Computed values

A full inhibitor layer of benzotriazole (bound by benzotriazole + OH* → C6H4N3* + H2O) on amorphous SiO$_{2}$ with 4.1 OH/nm² (1.45 nm² supercell, coverage of 2.1 molecules/nm²) was studied in r2SCAN+rVV10 (remark: this method missed its lab check on layers' densities and losses; one patch of a glass that a learned potential made; the full layer is unfavourable at 200 °C and 100 Pa; the slab has a lower form), where its average reaction energy per molecule equals 0.29 eV and its reaction energy for refilling the vacancy left by the most weakly bound molecule equals 0.36 eV.
A full inhibitor layer of pivalic acid (bound by tBuCOOH → C5H9O2* + ½ H2) on bare Ru(0001) surface (1.57 nm² supercell, coverage of 3.8 molecules/nm²) was studied in RPBE//r2SCAN+rVV10 (remark: r2SCAN+rVV10 missed its lab check on layers' densities and losses), where its average reaction energy per molecule equals 0.36 eV and its reaction energy for refilling the vacancy left by the most weakly bound molecule equals 1.53 eV.
A full inhibitor layer of trimethoxy(phenyl)silane (bound by SiPh(OMe)3 → SiC9H13O3* + ½ H2) on bare Cu(111) surface (1.48 nm² supercell, coverage of 2.0 molecules/nm²) was studied in r2SCAN+rVV10 (remark: this method missed its lab check on layers' densities and losses; the full layer is unfavourable at 200 °C and 100 Pa; this layer may not form), where its average reaction energy per molecule equals -0.29 eV and its reaction energy for refilling the vacancy left by the most weakly bound molecule equals -0.09 eV.
A full inhibitor layer of butanethiol (bound by BuSH → C4H9S* + ½ H2) on Mo(110) surface covered by half a monolayer of oxygen on triply coordinated sites in a (2×1) pattern (1.82 nm² supercell, coverage of 5.0 molecules/nm²) was studied in rev-vdW-DF2//r2SCAN+rVV10 (remark: r2SCAN+rVV10 missed its lab check on layers' densities and losses), where its average reaction energy per molecule equals -1.67 eV and its reaction energy for refilling the vacancy left by the most weakly bound molecule equals -1.41 eV.
A full inhibitor layer of butylamine (bound by BuNH2 + OH* → C4H10N* + H2O) on amorphous HfO2 with 6.7 OH per nm² (1.19 nm² cell, 4.2 molecules per nm²) was studied in rev-vdW-DF2//r2SCAN+rVV10 (remark: r2SCAN+rVV10 missed its lab check on layers' densities and losses; one patch of a glass that a learned potential made; the full layer is unfavourable at 200 °C and 100 Pa), where its average reaction energy per molecule equals 0.39 eV and its reaction energy for refilling the vacancy left by the most weakly bound molecule equals 0.41 eV.
A full inhibitor layer of (dimethylamino)trimethylsilane (bound by SiMe3(NMe2) → SiC5H14N* + ½ H2) on clean TiN(100) (1.78 nm² supercell, coverage of 2.2 molecules/nm²) was studied in r2SCAN+rVV10 (remark: this method missed its lab check on layers' densities and losses; its electronic state is in doubt; this layer may not form), where its average reaction energy per molecule equals -0.99 eV and its reaction energy for refilling the vacancy left by the most weakly bound molecule equals -0.99 eV.